Q: What does r2SCAN-D4//ωB97X-D3(BJ) give for the gas-phase dissociative electron attachment e⁻ + InMe(acac) → InMe⁻ + acac (acac: acetylacetonato) (remark: not checked against measurements)?
A: The thermochemical threshold E$_{th}$(0 K) is 2.25 eV.

Task: estimate the B2GP-PLYP-D3(BJ)//ωB97X-D3(BJ) result for the gas-phase ion-pair formation e⁻ + BBr3 → BBr2⁺ + Br⁻ + e⁻ (remark: not checked against measurements).
Answer: thermochemical threshold E$_{th}$(0 K) 8.02 eV

Q: What does transition-state theory on optB88-vdW//r2SCAN+rVV10 give for the reaction O-H* + HfCl4 → O-HfCl3* + HCl at a full inhibitor layer of butanethiol (bound by BuSH + OH* → C4H9S* + H2O; 4.1 per nm²), less one molecule per cell, on amorphous MoO$_3$ surface bearing 4.1 OH groups per square nanometer, a model of the native oxide on Mo metal (lateral cell area 1.46 nm², under 10 Pa of gas) (remark: not checked against measurements; from a constrained structure, not a true saddle; one patch of a glass that a learned potential made; the products lie above the transition state; the separated products may be too high; with estimated vibrations)?
A: The log10 of the net rate per site in s⁻¹ at 150 °C, ignoring competing reactions is 3.9, the log10 of the net rate per site in s⁻¹ at 250 °C, ignoring competing reactions is 4.1 and the log10 of the net rate per site in s⁻¹ at 350 °C, ignoring competing reactions is 4.0.

Task: estimate the GGA-PBEsol result for a 2-atom Au cluster on 4H-SiC(0001), with one H on each top Si atom (lowest form found, including any reaction with the surface) (remark: the same calculation in r2SCAN+rVV10 missed its lab check; it reacts with the surface, and a lower structure may well be missing).
Answer: per-atom dissociation energy of the supported cluster into isolated adatoms 1.05 eV, energy per metal atom referenced to the bulk phase of the metal 1.38 eV and cluster binding energy per atom with respect to atoms in vacuum (> 0 if bound) 2.36 eV

Q: What does PBE0-D3(BJ)/SMD//B3LYP-D4 give for the aqueous reaction H2O + SiH(GeH3)2(SiH3) → Si(OH)(GeH3)2(SiH3) + H2 (undissociated molecules at 1 mol/L in pure water, no explicit solvent) (remark: checked against only a few measurements)?
A: The change in Gibbs energy on reaction at 25 °C is -30.3 kJ mol⁻¹.

Task: estimate the r2SCAN + spin-orbit coupling + Boltzmann transport with a constant relaxation time result for Au$_7$Cs$_4$Sn$_2$ in R$\bar{3}$m, no. 166 (r2SCAN-relaxed structure) (remark: the same calculation in r2SCAN missed its lab check on Hall coefficients for a constant mean free path; a component's sign depends on the scattering that is assumed).
Answer: weak-field ordinary Hall coefficient at 295 K with the magnetic field along the a axis -0.309 ×10⁻¹⁰ m³/C, low-field ordinary Hall coefficient R$_H$ at 295 K for B ∥ c -28.6 ×10⁻¹⁰ m³/C and ordinary ⟨R$_H$⟩ (295 K, B → 0, orientation average) -9.73 ×10⁻¹⁰ m³/C

Q: What does RPBE give for aluminum in Fm$\bar{3}$m, no. 225 (isotropic in-plane tensile strain, (110) orientation, out-of-plane lattice spacing optimized) (remark: past the first instability in r2SCAN)?
A: The average in-plane true stress at 14% biaxial strain is 9.87 GPa, the average in-plane true stress at 16% biaxial strain is 10.3 GPa, the average in-plane true stress at 18% biaxial strain is 10.6 GPa, the average in-plane true stress at 20% biaxial strain is 10.7 GPa, the average in-plane true stress at 22% biaxial strain is 10.7 GPa and the average in-plane true stress at 24% biaxial strain is 10.6 GPa.

Task: estimate the transition-state theory on rev-vdW-DF2//r2SCAN+rVV10 result for ethanol adsorbed on amorphous Al$_2$O$_3$ surface with an OH density of 7.2 nm⁻² (1.11 nm² of surface per supercell) (remark: not checked against measurements; one patch of a glass that a learned potential made; the slab has a lower form).
Answer: Arrhenius activation energy of molecular desorption at 250 °C 0.91 eV, log10[k$_{des}$,mol (s⁻¹)] at 150 °C 6.4, log10[k$_{des}$,mol (s⁻¹)] at 250 °C 8.5, log10[k$_{des}$,mol (s⁻¹)] at 350 °C 9.9 and log10[k$_{des}$,mol (s⁻¹)] at 450 °C 10.8